Computed values

crystal & system & functional & 298 K reaction enthalpy [eV] \\
\hline
reaction Mo(CH2CHCH2)Cp(CO)2(g) + 3 chd(g) → Mo(s) + 3 C6H6(g) + 8/3 CH3CHCH2(g) + 2 CO(g) & chd: 1,3-cyclohexadiene & CCSD(T) with measured sublimation enthalpies & -1.06 \\